Calculated properties

crystal & space group & functional & remark & magnetic moment [μ_B/atom] & experiment \\
\hline
Co2FeGa & Fm-3m, No. 225 & DFT-HSE06 & - & 1.51 & saturation moment per atom 1.29 μB \\
rutile ruthenium oxide & - & DFT-r2SCAN & in its own antiferromagnetic order & 0.00 & - \\
orthorhombic YFO & Pnma, No. 62 & DFT-r2SCAN & in its own antiferromagnetic order & 0.00 & - \\
AuCu3-type TmPt3 & - & DFT-HSE06 & 4f moments left out & 0.05 & - \\
LiCrGe2O6 pyroxene & - & BEEF-vdW & in its own antiferromagnetic order & 0.00 & - \\
chromium germanium carbide MAX phase & - & vdW-DF-cx & in its own antiferromagnetic order & 0.00 & - \\
wolframite nickel(II) tungstate & - & RPBE & in its own antiferromagnetic order & 0.00 & - \\
BaFe2Se3 & Pnma, No. 62 & optB88-vdW & in its own antiferromagnetic order & 0.00 & - \\
gamma′-trinickel aluminide & Pm-3m, No. 221 & DFT (LDA) & - & 0.12 & saturation moment per atom 0.0563 μB (magnetization measurement) \\
K2FeGe3Se8 & P21, No. 4 & vdW-DF3-opt2 & in its own antiferromagnetic order & 0.00 & - \\
ilmenite ferrous titanate & - & B3LYP & in its own antiferromagnetic order & 0.00 & - \\
KEuSiS4 & P21 & LAK & - & 0.86 & - \\
Heusler Co2TiSn & Fm-3m, No. 225 & vdW-DF-cx & - & 0.50 & saturation moment per atom 0.5 μB (L2_1 Heusler) \\
LuCo3 & R-3m & DFT-r2SCAN & - & 1.07 & - \\
epsilon-FeSi & P213 & rev-vdW-DF2 & - & 0.00 & FeSi (phase not stated): saturation moment per atom 0.1 μB (5 K, disordered alloy, per Fe atom, magnetisation measurements) \\
CdCl2-type nickel diiodide & R-3m, No. 166 & PBE+U & in its own antiferromagnetic order & 0.00 & - \\
TiCoSn & F-43m & vdW-DF3-opt2 & - & 0.00 & saturation moment per atom 0.119 μB (C1_b half-Heusler) \\
A15 Nb3Ge & Pm-3n & RPBE & - & 0.00 & - \\
holmium manganite (HoMnO3) & P63cm, No. 185 & r²SCAN+rVV10 & 4f moments left out & 0.27 & - \\
europium (Eu) & Im-3m, No. 229 & r²SCAN0 & in its own antiferromagnetic order & 0.00 & - \\
KV4O10 & Cmcm, No. 63 & r²SCAN+rVV10 & in its own antiferromagnetic order & 0.00 & - \\
D03 Fe3Ga & - & LAK & - & 2.10 & - \\
CaCuP2O7 & P21/c, No. 14 & PBE+D3 & in its own antiferromagnetic order & 0.00 & - \\
gadolinium ferroborate (GdFe3(BO3)4) & R32, No. 155 & BLYP & in its own antiferromagnetic order & 0.00 & - \\